LDA run on AlMoTi2 (Fm-3m) finished: density of states N(E) averaged over approximately EF ± 0.2 eV = 0.705 states/eV per atom, average Fermi velocity = 3.218 10⁵ m/s
GGA-PBEsol run on Zn5SSe4 (I4/mmm) finished: density of states N(E) averaged over approximately EF ± 0.2 eV = 0.319 states/eV per atom
optB88-vdW run on AlCu2Ti (Fm-3m), +1.6% isotropic strain within the (001) plane finished: density of states N(E) averaged over approximately EF ± 0.2 eV = 0.453 states/eV per atom, average Fermi velocity = 4.619 10⁵ m/s, strain energy Es = 2.177 meV per atom, average in-plane stress (tensile positive) = 1.920 GPa
rev-vdW-DF2 run on GeSc2STe3 (R3m), +1% isotropic strain within the (0001) plane finished: density of states N(E) averaged over approximately EF ± 0.2 eV = 0.272 states/eV per atom
GGA-PBEsol run on LaLuP2 (R-3m) finished: density of states N(E) averaged over approximately EF ± 0.2 eV = 0.133 states/eV per atom
r²SCAN run on PtBaCs2O4 (I-4m2) finished: density of states N(E) averaged over approximately EF ± 0.2 eV = 1.318 states/eV per atom
HISS run on MoGeSi (I4mm) finished: density of states N(E) averaged over approximately EF ± 0.2 eV = 0.046 states/eV per atom, VRH shear modulus G = 194.8 GPa, Young's modulus E in the Hill approximation = 451.4 GPa, Poisson's ratio (Voigt–Reuss–Hill average) = 0.159, polycrystalline longitudinal sound velocity = 7.808 km s⁻¹, polycrystalline transverse sound velocity = 4.973 km s⁻¹
AM05 run on AgLaSi (I41md) finished: density of states N(E) averaged over approximately EF ± 0.2 eV = 0.815 states/eV per atom
r²SCAN run on MoNb3 (Cmcm) finished: density of states N(E) averaged over approximately EF ± 0.2 eV = 1.002 states/eV per atom
PBEsol+D3(BJ) run on Au2PSe4 (I-42m) finished: density of states N(E) averaged over approximately EF ± 0.2 eV = 0.709 states/eV per atom
SOGGA11 run on Pt2Nb (Immm), -1.6% isotropic strain within the (001) plane finished: density of states N(E) averaged over approximately EF ± 0.2 eV = 0.503 states/eV per atom, average Fermi velocity = 6.581 10⁵ m/s, strain energy Es = 12.53 meV per atom, average in-plane stress (tensile positive) = -7.912 GPa
GGA-PBEsol run on NiB (Cmcm) finished: density of states N(E) averaged over approximately EF ± 0.2 eV = 0.285 states/eV per atom, average Fermi velocity = 4.540 10⁵ m/s
LDA run on Co3Mo (I4/mmm), at the lattice parameters of MoPt3 finished: density of states N(E) averaged over approximately EF ± 0.2 eV = 1.502 states/eV per atom, average Fermi velocity = 2.089 10⁵ m/s, spin polarization around the Fermi energy = -43.05 %, maximum local spin moment = 1.253 Bohr magnetons
r²SCAN run on MgScAu2 (P4/mmm) finished: density of states N(E) averaged over approximately EF ± 0.2 eV = 0.448 states/eV per atom, average Fermi velocity = 7.711 10⁵ m/s, direction-averaged Drude plasma frequency = 6.577 eV, intraband plasma frequency ωp (E ∥ ab) = 6.349 eV, unscreened plasma frequency along c = 7.012 eV, ⟨ρλ⟩ (orientational average) = 9.583 10⁻¹⁶ Ω m²
GGA-PBEsol run on Sn2Ru (I4/mcm), -0.8% isotropic strain within the (100) plane finished: density of states N(E) averaged over approximately EF ± 0.2 eV = 0.665 states/eV per atom, strain energy Es = 1.974 meV per atom, average in-plane stress (tensile positive) = -2.075 GPa
GGA-PBEsol run on AlPd (P213), +1% isotropic strain within the (001) plane finished: density of states N(E) averaged over approximately EF ± 0.2 eV = 0.267 states/eV per atom, strain energy Es = 2.407 meV per atom, average in-plane stress (tensile positive) = 2.692 GPa